With r2SCAN+rVV10 shifted to the HSE06 gap, we obtain for YMnInTe$_{3}$ (Pnma, No. 62) a refractive index at 589 nm (along a) of 3.96, a refractive index at 589 nm (along b) of 4.06 and a refractive index at 589 nm (along c) of 3.77.
Calculations on Cu$_{2}$GaAlO$_{2}$(AsO$_{4}$)$_{2}$ (P2$_{1}$, No. 4) with r2SCAN+U yield a largest spin moment within a sphere of 0.74 μB, a mean spin splitting in the top 1 eV of filled states of 0.008 eV, a mean spin splitting in the bottom 1 eV of empty states of 0.001 eV and a best other order less best altermagnet of 0.0 meV per magnetic atom.